Calculated properties

When Hf4CN3 (Pmmm) is calculated with PBEsol (remark: without LO-TO splitting), the highest Γ-point phonon frequency is 624 cm⁻¹.
We ran HSE06 on BaZn2N2 (P-3m1) (remark: without LO-TO splitting) and found that its highest Γ-point phonon frequency is 486 cm⁻¹.
We ran PBEsol on CrV3 (P4/mmm, tetragonal) (in the unit cell of Ta3Cr) (remark: without LO-TO splitting) and found that its highest Γ-point phonon frequency is 177 cm⁻¹.
When ordered LaIn0.75Ga0.25 (R-3m, rhombohedral) is calculated with PBEsol (remark: without LO-TO splitting), the highest Γ-point phonon frequency is 133 cm⁻¹.